Calculated properties

According to PBEsol on r²SCAN geometries, amorphous WSi2 with one W atom replaced by Pd (sample mean, one value per site) (remark: not checked against measurements; a learned potential made the glass; sites were chosen for an easy hop of the host's atom) has an E_b(solute–V_W), neighbouring pair, positive for attraction of 0.33 eV, an activation barrier for a jump into an adjacent vacant W site of 1.18 eV and a ΔQ relative to W self-diffusion (ΔE_m − E_b, vacancy mechanism, E_b > 0 for attraction) of -1.49 eV.